First-principles data

(110) Al1 Y8 surface (#139), d_slab = 7.4 Å
functional: rMS-RPBEl
DOS within ~0.2 eV of E_F: 1.731 states/eV per atom

ordered Hf₀.₅Zr₀.₅STe, neutral vacancy on the S sublattice in a sheet, periodic cell with 36 atoms
functional: r²SCAN
vacuum work function: 4.78 eV

Mg2Sc3Ag3 (P-1), neutral Mg-on-Ag antisite (8-fold site), 32-atom cell, from the pure elements
functional: HSE
remark: doubtful: it includes the strain energy of another functional's geometry
formation energy: 0.54 eV

Pd4P (I41/a), (001) surface, 8.3 Å film
functional: r²SCAN
average nearest-neighbor distance: 2.261 Å
film thickness t from the outermost nuclear positions: 7.130 Å
shortest interatomic distance: 2.217 Å

ordered Mg₂Al₀.₅Ga₁.₅S₅ (#8)
functional: r2SCAN+D3(BJ)
electron effective mass m*: 0.28 m_e

Al1 Mg1 O4 Sc1 (#74), neutral F interstitial, relative to the pure elements, supercell of 28 atoms
functional: vdW-DF-cx
remark: doubtful: it includes the strain energy of another functional's geometry
formation energy: 0.78 eV

ordered Ta₀.₅Nb₀.₅C (#160)
functional: r²SCAN
enthalpy of formation: -0.72 eV per atom

cubic rhenium trioxide, N atom occupying an O lattice site, doped with 2.08% nitrogen
functional: r²SCAN
cell parameter a: 3.748 Å
mean dopant-site bond length (CN = 2): 1.805 Å
volume change per atom: 0.161 %

(100) B1 Cl1 N2 Zr1 surface (#119), d_slab = 7.8 Å
functional: HSE06@PBE
calculated VBM–CBM gap: 3.90 eV

HfSnS3Se (P-1), Br substituting for Se, 1 in 4
functional: r2SCAN+D3(BJ)-ATM
ΔE_sub: -0.05 eV

ScPdZn4 (F-43m), neutral Zn vacancy, 24-atom cell, from the pure elements
functional: HSE
remark: doubtful: it includes the strain energy of another functional's geometry
formation energy: -0.24 eV

Ag1 In7 (#187)
functional: vdW-DF2
remark: doubtful: it includes the strain energy of another functional's geometry
enthalpy of formation: 0.16 eV per atom